Simulation summary

According to r2SCAN, a neutral antimony-on-gold antisite (Sb<sub>Au</sub>) (next to 5 Sb and 1 Sn) in Au<sub>3</sub>SnSb<sub>2</sub> [I4/mmm] (30 atoms/cell) has a DOS near E<sub>F</sub> (about ±0.4 eV) of 0.411 states/eV per atom. At the r2SCAN+D3(BJ)-ATM level, TiTaPt<sub>2</sub>Al<sub>4</sub> [Pmm2] shows a DOS near E<sub>F</sub> (about ±0.4 eV) of 0.592 states/eV per atom. According to PBEsol, Mg<sub>2</sub>Ti<sub>3</sub>AlS<sub>8</sub> [R-3m] has a DOS near E<sub>F</sub> (about ±0.4 eV) of 0.560 states/eV per atom, a spin polarisation in the vicinity of the Fermi level of 23.88 % and a largest local magnetic moment (spin contribution) of 0.385 μB. At the rev-vdW-DF2 level, P substituting for C (next to 6 Nb) in Nb3WAl2C2 [P3m1] (1 in 8) shows a DOS near E<sub>F</sub> (about ±0.4 eV) of 0.416 states/eV per atom. At the v2-sregTM level, Au substituting for Cu in infinite-layer SrCuO2 [P4/mmm] (1 in 8) shows a DOS near E<sub>F</sub> (about ±0.4 eV) of 0.178 states/eV per atom. At the HSE06 level, Ge substituting for Sb in Zr5RuSb3 [P63/mcm] (1 in 12) shows a DOS near E<sub>F</sub> (about ±0.4 eV) of 0.517 states/eV per atom. According to HSE06, SrCuGe2 [P21/m] has a DOS near E<sub>F</sub> (about ±0.4 eV) of 0.268 states/eV per atom. At the HSE06 level, PtPdAgGa [P4mm] shows a DOS near E<sub>F</sub> (about ±0.4 eV) of 0.205 states/eV per atom. At the HSE06 level, a vanadium-on-molybdenum substitution (next to 2 N) in Ta<sub>3</sub>Mo<sub>3</sub>CN<sub>3</sub> [P4mm] (1/12 substitution) shows a DOS near E<sub>F</sub> (about ±0.4 eV) of 0.333 states/eV per atom. According to AM05, a neutral Mg-on-In antisite in Mg3La3AuIn2 [P31m] (27-atom cell) has a DOS near E<sub>F</sub> (about ±0.4 eV) of 0.881 states/eV per atom. According to LDA, a ruthenium-on-iron substitution (Ru<sub>Fe</sub>) in FeIr<sub>7</sub> [I4/mmm] (1/4 substitution) has a DOS near E<sub>F</sub> (about ±0.4 eV) of 0.954 states/eV per atom, a spin polarisation in the vicinity of the Fermi level of 0.97 % and a largest local magnetic moment (spin contribution) of 2.646 μB. At the LDA level, Ti<sub>2</sub>Ru [I4/mmm] shows a DOS near E<sub>F</sub> (about ±0.4 eV) of 1.035 states/eV per atom. At the r2SCAN+rVV10 level, a nickel-on-manganese substitution (Ni<sub>Mn</sub>) (next to 4 Al and 8 Mn) in Mn<sub>2</sub>FeAl [P4mm] (1/16 substitution) shows a DOS near E<sub>F</sub> (about ±0.4 eV) of 0.675 states/eV per atom, a spin polarisation in the vicinity of the Fermi level of -31.79 %, a M<sub>tot</sub> per cell of 70.29 μB and a largest local magnetic moment (spin contribution) of 3.652 μB. At the PBEsol level, a neutral Al-on-Zn antisite in BaZn2Al [R-3m] (32-atom cell) shows a DOS near E<sub>F</sub> (about ±0.4 eV) of 0.631 states/eV per atom. At the HSE12s level, Ca<sub>3</sub>ZnAl<sub>3</sub>Ge<sub>2</sub> [P31m] shows a DOS near E<sub>F</sub> (about ±0.4 eV) of 0.270 states/eV per atom. According to PBEsol, Al substituting for Fe (8-fold site) in Fe5Ge3 [P63/mcm] (1 in 20) has a DOS near E<sub>F</sub> (about ±0.4 eV) of 0.912 states/eV per atom, a spin polarisation in the vicinity of the Fermi level of -52.51 %, a M<sub>tot</sub> per cell of 30.31 μB and a largest local magnetic moment (spin contribution) of 2.021 μB.